First-principles data

CsGaP2 (P212121) / AMSET without the carriers' screening of phonons (r2SCAN's bands fitted to HSE06's, with spin-orbit coupling) / share of polar phonons in the pure crystal's scattering of holes at 900 K 86 % / ratio of the best axis's peak power factor with holes at 900 K by AMSET to the worst axis's at that doping 11.7 / peak power factor with holes at 900 K by AMSET along the best axis 16.0 μW/(cm K²) / conductivity with 10¹⁹ holes per cm³ at 900 K by AMSET 2 S/cm / mobility with 10¹⁹ holes per cm³ at 900 K by AMSET 1 cm²/(V s)
half-Heusler PbPdZr (#216), temperature: 900, bands: hse06, carriers: holes, doping: 19 / AMSET without the carriers' screening of phonons (r2SCAN's bands fitted to HSE06's, with spin-orbit coupling) / share of polar phonons in the pure crystal's scattering of holes at 900 K 84 % / rate at which polar phonons scatter holes in the pure crystal at 900 K 38.2 per ps / conductivity with 10¹⁹ holes per cm³ at 900 K by AMSET 163 S/cm
Mg3N2 (#206) / AMSET without the carriers' screening of phonons (r2SCAN's bands fitted to HSE06's, with spin-orbit coupling) / share of polar phonons in the pure crystal's scattering of holes at 900 K 80 % / ratio of the best axis's peak power factor with holes at 900 K by AMSET to the worst axis's at that doping 1.0 / peak power factor with holes at 900 K by AMSET along the best axis 6.0 μW/(cm K²) / conductivity with 10¹⁹ holes per cm³ at 900 K by AMSET 1 S/cm / mobility with 10¹⁹ holes per cm³ at 900 K by AMSET 1 cm²/(V s)
Ag3Au3Ge4Si6P12 (R3m), temperature: 900, bands: hse06, carriers: holes, doping: 19 / AMSET without the carriers' screening of phonons (r2SCAN's bands fitted to HSE06's, with spin-orbit coupling) / share of polar phonons in the pure crystal's scattering of holes at 900 K 76 % / rate at which polar phonons scatter holes in the pure crystal at 900 K 45.7 per ps / conductivity with 10¹⁹ holes per cm³ at 900 K by AMSET 67 S/cm / Seebeck coefficient with 10¹⁹ holes per cm³ at 900 K by AMSET 453 μV/K
ordered SiTe0.5S0.5 (#1), temperature: 900, bands: hse06, carriers: holes, doping: 19 / AMSET without the carriers' screening of phonons (r2SCAN's bands fitted to HSE06's, with spin-orbit coupling) / share of polar phonons in the pure crystal's scattering of holes at 900 K 84 % / rate at which polar phonons scatter holes in the pure crystal at 900 K 159.8 per ps / Seebeck coefficient with 10¹⁹ holes per cm³ at 900 K by AMSET 545 μV/K
ordered AgIn0.5Ga0.5TeSe (#1) / AMSET without the carriers' screening of phonons (r2SCAN's bands fitted to HSE06's, with spin-orbit coupling) / share of polar phonons in the pure crystal's scattering of holes at 900 K 90 % / ratio of the best axis's peak power factor with holes at 900 K by AMSET to the worst axis's at that doping 1.4 / peak power factor with holes at 900 K by AMSET along the best axis 14.8 μW/(cm K²) / conductivity with 10¹⁹ holes per cm³ at 900 K by AMSET 18 S/cm / mobility with 10¹⁹ holes per cm³ at 900 K by AMSET 11 cm²/(V s)
MgAg2GeTe4 (#7) / AMSET without the carriers' screening of phonons (r2SCAN's bands fitted to HSE06's, with spin-orbit coupling) / share of polar phonons in the pure crystal's scattering of holes at 900 K 91 % / ratio of the best axis's peak power factor with holes at 900 K by AMSET to the worst axis's at that doping 1.1 / peak power factor with holes at 900 K by AMSET along the best axis 15.1 μW/(cm K²) / conductivity with 10¹⁹ holes per cm³ at 900 K by AMSET 25 S/cm / mobility with 10¹⁹ holes per cm³ at 900 K by AMSET 16 cm²/(V s)
ordered Hg0.5Zn0.5Te (#33) / AMSET without the carriers' screening of phonons (r2SCAN's bands fitted to HSE06's, with spin-orbit coupling) / share of polar phonons in the pure crystal's scattering of holes at 900 K 93 % / ratio of the best axis's peak power factor with holes at 900 K by AMSET to the worst axis's at that doping 1.2 / peak power factor with holes at 900 K by AMSET along the best axis 12.0 μW/(cm K²) / conductivity with 10¹⁹ holes per cm³ at 900 K by AMSET 20 S/cm / mobility with 10¹⁹ holes per cm³ at 900 K by AMSET 13 cm²/(V s)